Ca₂YbB₂O₆ (No. 12) by HSE06 => theoretical Eg^dir 1.26 eV, theoretical band gap with SOC 0.72 eV, theoretical SOC-corrected minimum direct gap 0.74 eV
Os₂CaBa₃O₉ (No. 164) by r2SCAN => theoretical Eg^dir 1.24 eV, theoretical band gap with SOC 1.02 eV
PuLiO₃ (No. 62) by r²SCAN+U => theoretical Eg^dir 0.73 eV, theoretical band gap with SOC 0.72 eV
CePbTlBr₆ (No. 163) by HSE06 => theoretical Eg^dir 4.37 eV
calcium ferrite-type Sc₂SrO₄ by GW (G0W0@r²SCAN) => theoretical Eg^dir 5.93 eV, Z factor at the valence band edge 0.77, CBM quasiparticle weight Z 0.81, theoretical band gap with SOC 5.93 eV, theoretical SOC-corrected minimum direct gap 5.93 eV
PbRb₆Br₈ (No. 148) by HSE06 => theoretical Eg^dir 4.99 eV, theoretical band gap with SOC 4.10 eV, theoretical SOC-corrected minimum direct gap 4.16 eV
PaRbCs₂S₄ (No. 10) by HSE06 => theoretical Eg^dir 2.84 eV, theoretical band gap with SOC 2.51 eV, theoretical SOC-corrected minimum direct gap 2.61 eV
C10H10Cl2 (P21) by HSE06 => theoretical Eg^dir 4.83 eV, theoretical band gap with SOC 4.65 eV
HfNa₆O₅ (No. 107) by HSE06 => theoretical Eg^dir 4.05 eV, theoretical band gap with SOC 4.05 eV, theoretical SOC-corrected minimum direct gap 4.05 eV
RbAuUSe2S (C2/m) by HSE06 => theoretical Eg^dir 2.03 eV
HgCu₂K₃F₉ (No. 164) by HSE06 => theoretical Eg^dir 3.02 eV
C8H9NO6 (Pc) by HSE06 => theoretical Eg^dir 5.21 eV, theoretical band gap with SOC 5.10 eV
Ba2CaB2S6 (C2/m) by HSE06 => theoretical Eg^dir 3.17 eV, theoretical band gap with SOC 3.15 eV
BeGdCsF₆ (No. 11) by r2SCAN => theoretical Eg^dir 6.66 eV
Na2BaPuCl8 (P2/m) by HSE06 => theoretical Eg^dir 1.59 eV
SrRb₄Cl₆ (No. 167) by r²SCAN+rVV10 => theoretical Eg^dir 5.61 eV
PdLi₂TeO₆ (No. 34) by r2SCAN => theoretical Eg^dir 1.83 eV, theoretical band gap with SOC 1.84 eV
C₃₂H₃₇BrO₅ (No. 1) by HSE06 => theoretical Eg^dir 3.86 eV, theoretical band gap with SOC 3.82 eV
VTa₂S₆ (No. 8) by HSE06 => theoretical Eg^dir 1.08 eV, theoretical band gap with SOC 0.99 eV
K2NiSnO4 (C2) by HSE06 => theoretical Eg^dir 3.03 eV, theoretical band gap with SOC 2.97 eV
Na6AuBr8 (I4/mmm) by HSE06 => theoretical Eg^dir 1.48 eV, theoretical band gap with SOC 1.44 eV
MnPb₂O₂Cl₂ (No. 12) by r²SCAN+U+rVV10 => theoretical Eg^dir 2.31 eV, theoretical band gap with SOC 1.96 eV
ZnC₄N₄H₂S₆ (No. 60) by HSE06 => theoretical Eg^dir 3.29 eV, theoretical band gap with SOC 3.29 eV
FeNa₂N₂ (No. 72) by HSE06 => theoretical Eg^dir 1.66 eV